r²SCAN predicts that the recoil ejection of HfBr from the surface of amorphous HfO2 with 6.7 OH per nm², then with OH replaced by Br at 1.7 per nm² (kick along the outward normal to the group HfBr as a whole, which has 5 Hf-O bonds to the surface and whose Hf lies 2.58 Å below the highest atom, 1.19 nm² cell at 0 K) (remark: not checked against measurements; a learned potential made the glass) has a frozen-atom removal energy (to take neutral HfBr far away with every atom frozen) of 20.12 eV.
r2SCAN+rVV10 on r2SCAN geometries predicts that the recoil ejection of Si from the surface of (100)-oriented Si slab with a 2×1 reconstruction and every dimer atom singly terminated by F (kick along the outward normal to the Si atom, which has 4 Si-Si bonds to the surface and lies 2.71 Å below the highest atom, 1.18 nm² cell at 0 K) (remark: the same calculation in r2SCAN missed its lab check on differences between elements' cohesive energies) has a frozen-atom removal energy (to take neutral Si far away with every atom frozen) of 9.13 eV.